DFT results

GaAlNAs (P3m1), (11-20) surface, 10.6 Å film by PBEsol+D3(BJ) (remark: doubtful: it includes the strain energy of another functional's geometry) → surface energy 0.25 J/m2
NaNbO2(11-20) slab (P63/mmc), 7.4 Å thick by PBE → surface energy 1.72 J/m2